Simulation summary

When a (110)-cut slab of Ca₂YZn₃ (t ≈ 8 Å, outermost Ca atoms replaced with Mg) is calculated with GGA-PBEsol, the density of states N(E) averaged over approximately EF ± 0.2 eV is 0.653 states/eV per atom.

We ran HSE on Ti substituting for Pt in NiAs-type PtSn (P63/mmc) (1 in 16) (remark: doubtful: it includes the strain energy of another functional's geometry) and found that its substitution energy is 1.55 eV.

We ran r2SCAN+rVV10 on orthorhombic Sc₃NiCu₂(010) (Cmmm, #65) (13.4-Å-thick slab) and found that its WF is 3.58 eV.

When triclinic La₆GeP₂Te₃ (P1̄, #2) is calculated with r²SCAN, the density of states N(E) averaged over approximately EF ± 0.4 eV is 0.370 states/eV per atom.

We ran LDA on orthorhombic Hf₃Rh₂CuGaAl₂(010) (Amm2, #38) (18.5-Å-thick slab) (remark: doubtful: it includes the strain energy of another functional's geometry) and found that its surface energy σ is 2.60 J/m2.

When monoclinic ordered Mg₀.₂₅Zn₀.₇₅S₀.₅Se₀.₅ (Pm, #6) is calculated with WC, the electron effective mass is 0.16 mₑ.

We ran r2SCAN+D4 on neutral interstitial Ca (Caᵢ) in tetragonal ordered Sr₀.₅Ca₀.₅O (P4/mmm, #123) (simulation box of 32 atoms) (remark: doubtful) and found that its M_tot per cell is 0.277 μ_B and its maximum spin magnetic moment on a single atom is 0.066 μ_B.

We ran AM05 on orthorhombic TlSbO₄(010) (Cmmm, #65) (10.8-Å-thick slab) and found that its ionization energy is 7.10 eV.

We ran HISS on the (010) surface of CuBSSe (Cc) (14.4 Å film) and found that its calculated bandgap energy is 2.71 eV.

When Cu at the Zn position (Cu(Zn)) (site 2 of 2) in monoclinic HgZn₂Te₃ (Cc, #9) (1 of 12 replaced) is calculated with HSE, the calculated largest Eg near the Fermi energy is 1.224 eV and the calculated E_gap (HOMO-LUMO) is 0.000 eV.

We ran optPBE-vdW on a (001)-cut slab of CaRuO₃ (~8 Å thick) (remark: doubtful) and found that its density of states N(E) averaged over approximately EF ± 0.2 eV is 0.508 states/eV per atom, its DOS spin polarization near EF is -19.93 % and its maximum spin magnetic moment on a single atom is 1.297 μ_B.

When the (110) surface of Zr8N3O2 (C2/m) (11.0 Å film) is calculated with HISS, the density of states N(E) averaged over approximately EF ± 0.2 eV is 0.368 states/eV per atom.

We ran HSE on a neutral Sn monovacancy (V(Sn)) in cubic Ti₆Sn₂O (Fm3̄m, #225) (simulation box of 36 atoms) and found that its density of states N(E) averaged over approximately EF ± 0.4 eV is 0.679 states/eV per atom.

We ran mBEEF on Au substituting for Cu in YCu2Zn3 (P6/mmm) (1 in 12) and found that its density of states N(E) averaged over approximately EF ± 0.4 eV is 0.434 states/eV per atom.

When orthorhombic CaMg₂Rh(010) (Pnma, #62) (11.7-Å-thick slab) is calculated with r²SCAN (remark: doubtful), the density of states N(E) averaged over approximately EF ± 0.2 eV is 0.452 states/eV per atom.

We ran HSE on orthorhombic Li₄OBr₂ (Fmmm, #69) and found that its volume is 15.0 Å^3/atom.

We ran GGA-PBEsol on Hf2Pd3In (P-3m1) and found that its density of states N(E) averaged over approximately EF ± 0.4 eV is 0.631 states/eV per atom, its polycrystalline shear modulus in the Voigt-Reuss-Hill approximation is 40.77 GPa, its polycrystalline Young's modulus (Hill) is 112.5 GPa, its elastic stiffness constant C11 is 233.4 GPa, its elastic stiffness constant C12 is 135.2 GPa and its elastic stiffness constant C13 is 111.1 GPa.

When orthorhombic Pd₃Te₂(010) (Ibam, #72) (5.5-Å-thick slab) is calculated with HSE12 (remark: doubtful: it includes the strain energy of another functional's geometry), the surface energy σ is 0.46 J/m2.

We ran r2SCAN+SOC on tetragonal Ni₅InTe (P4/mmm, #123) and found that its density of states N(E) averaged over approximately EF ± 0.4 eV is 0.595 states/eV per atom.

When a neutral Nb vacancy in K2NbSnO6 (Fm-3m) (40-atom cell) is calculated with HSE, the density of states N(E) averaged over approximately EF ± 0.4 eV is 0.605 states/eV per atom.

We ran BEEF-vdW on a (10-10) film of CoSn (about 10 Å thick, with Pb for the outermost Sn) (remark: doubtful) and found that its WF is 4.26 eV.

We ran HSE on hexagonal Mg₂PtAl(112̄0) (P6₃/mmc, #194) (10.9-Å-thick slab) and found that its WF is 4.31 eV.

We ran OFR2 on La substituting for Sr in Sr2AuZn4Ge3 (C222) (1 in 6) and found that its density of states N(E) averaged over approximately EF ± 0.4 eV is 0.309 states/eV per atom.

We ran r²SCAN on monoclinic ordered CaPdAs₀.₅P₀.₅ (Cm, #8) and found that its volume is 20.6 Å^3/atom.